Computed values

- monoclinic Ti$_7$O$_8$N$_3$ (C2/m), wavelength: 555, thickness: 200: PBEsol, from the optical spectrum Drude plasma energy ħω_p 2.94 eV